Task: estimate the r²SCAN result for an In atom (bonded to 5 O; 3.04 Å from the defect) at an O vacancy holding one H (charge +1; as H on metal; the missing O was bonded to 1 In, 1 Ga and 2 Zn; nearest metals Ga at 2.0 Å, Zn at 2.2 Å, Zn at 2.4 Å, In at 3.0 Å and Ga at 3.1 Å) in amorphous InGaZnO₄ (a-InGaZnO₄) (remark: such values missed their lab check, which had only other elements; a learned potential made the glass).
Answer: quadrupole coupling C_Q of ¹¹⁵In -182 MHz and field-gradient asymmetry η 0.47